Within PET-OMat-S (machine-learned potential), CaCuO2 (space group P4/mmm) (-1.6% biaxial strain in the (110) plane) is found to have an E_strain of 5.241 meV per atom and an average of the two in-plane principal stresses (tension taken as positive) of -4.470 GPa. Ag3PS4 (space group Pmn21) (+0.5% biaxial strain in the (001) plane) was studied in DFT (LDA), where its E_strain equals 0.363 meV per atom and its average of the two in-plane principal stresses (tension taken as positive) equals 0.573 GPa. tetragonal OsLaSi₃ (space group I4mm) (-1% equibiaxial strain in (001)) was studied in PET-OMat-S (machine-learned potential), where its E_strain equals 2.464 meV per atom and its average of the two in-plane principal stresses (tension taken as positive) equals -2.132 GPa. Within SCC-DFTB (tight binding), hexagonal diamond Si (space group P6₃/mmc) (+1% equibiaxial strain in (112̄0)) is found to have an E_strain of 2.695 meV per atom and an average of the two in-plane principal stresses (tension taken as positive) of 2.098 GPa. LiAuH2 (space group R-3m) (-3% uniaxial strain along [0001]) was studied in WC, where its E_strain equals 2.846 meV per atom and its tension-positive uniaxial stress equals -2.799 GPa. tetragonal GaPO₄ (space group I4̄) (+0.5% [110] uniaxial strain) was studied in MACE-MPA-0 (machine-learned potential), where its E_strain equals 0.045 meV per atom and its tension-positive uniaxial stress equals 0.178 GPa. trigonal SnGe₂ (space group P3̄m1) (-1% equibiaxial strain in (0001)) was studied in GFN1-xTB (tight binding), where its E_strain equals 1.772 meV per atom and its average of the two in-plane principal stresses (tension taken as positive) equals -1.083 GPa. Within r²SCAN+rVV10, high-temperature hexagonal Al₂BaO₄ (+1.5% [11̄00] uniaxial strain) is found to have an E_strain of 1.139 meV per atom and a tension-positive uniaxial stress of 1.647 GPa. LiVF6 (space group C2/m) (+2.4% uniaxial strain along [001], other dimensions held) was studied in PET-OMAD-S (machine-learned potential), where its E_strain equals 0.669 meV per atom and its tension-positive uniaxial stress equals 0.691 GPa. Within DFT-r2SCAN, KCaI2Br (space group P1) (+3% biaxial strain in the (001) plane) is found to have an E_strain of 5.655 meV per atom and an average of the two in-plane principal stresses (tension taken as positive) of 0.717 GPa. tetragonal BeLiAs (space group P4/nmm) (+1.5% equibiaxial strain in (100)) was studied in DFT (LDA), where its E_strain equals 2.829 meV per atom and its average of the two in-plane principal stresses (tension taken as positive) equals 2.215 GPa. rhombohedral ordered Ga₀.₈Al₀.₂P₀.₆As₀.₄ (space group R3m) ((101̄0) biaxial strain, ε_∥ = +3%, ε_⊥ = 0) was studied in MACE-MPA-0+D3(BJ) (machine-learned potential), where its E_strain equals 22.50 meV per atom and its average of the two in-plane principal stresses (tension taken as positive) equals 5.292 GPa. Within DFT-r2SCAN, wurtzite ZnTe (space group P63mc) (+1.12% shear strain between [0001] and [1-100]) is found to have an E_strain of 0.233 meV per atom and a shear stress τ of 0.235 GPa. orthorhombic Ga₂InP₃ (space group Cmc2₁) (+1.2% equibiaxial strain in (100)) was studied in DFT-r2SCAN, where its E_strain equals 3.401 meV per atom and its average of the two in-plane principal stresses (tension taken as positive) equals 2.043 GPa. rhombohedral ordered Sc₀.₅In₀.₂₅Ga₀.₂₅N (space group R3m) (+1.6% [0001] uniaxial strain) was studied in DFT-r2SCAN, where its E_strain equals 3.350 meV per atom and its tension-positive uniaxial stress equals 6.253 GPa. Within DFT-PBEsol, Cs3H2F (space group Immm) (+1.5% biaxial strain in the (001) plane, other dimensions held) is found to have an E_strain of 1.285 meV per atom and an average of the two in-plane principal stresses (tension taken as positive) of 0.461 GPa.